First-principles data

PBEsol+DMFT run on LaNi2S4 in I41/a finished: largest lasting moment of a d shell in the paramagnet = 0.374 μB, largest instantaneous moment of a d shell = 1.023 μB, mass enhancement of the quasiparticles = 1.654
HSE03 run on CrPtPd6 in P4/mmm finished: calculated band gap = 0.00 eV
HISS run on Ti2Ir2CoCuAl2 in P-4m2, spins parallel finished: calculated band gap = 0.00 eV
DFT (r2SCAN) run on Sr3N2 in C2/m, +3% uniaxial deformation along [100], cell otherwise fixed finished: mean distance to the nearest neighbour = 2.579 Å, shortest distance from N to its first shell of neighbours = 2.529 Å, longest distance from N to its first shell of neighbours = 3.006 Å